[binary-encounter-Bethe (BEB) theory on G0W0 levels//ωB97X-D3(BJ)] gaseous MoO(Me-amd), name: (N,N'-dimethylacetamidinato)oxomolybdenum (remark: not checked against measurements): total electron-impact ionization cross section at 50 eV = 21.6 Å², total electron-impact ionization cross section at 70 eV = 22.9 Å², total electron-impact ionization cross section at 100 eV = 22.4 Å², total electron-impact ionization cross section at 200 eV = 18.0 Å², total electron-impact ionization cross section at 500 eV = 10.7 Å², total electron-impact ionization cross section at 1000 eV = 6.51 Å²